[rev-vdW-DF2] AlH(N(CH3)2)2 adsorbed on Al/Rh-terminated RhAl(110): shortest Al–Rh bond length between adsorbate and surface = 2.45 Å, shortest aluminum-aluminum bond from adsorbate to surface = 2.69 Å, shortest N–Al bond length between adsorbate and surface = 2.20 Å, shortest H–Rh bond length between adsorbate and surface = 1.66 Å, Al–N bond length in the adsorbate = 1.91 Å, C–N bond length in the adsorbate = 1.48 Å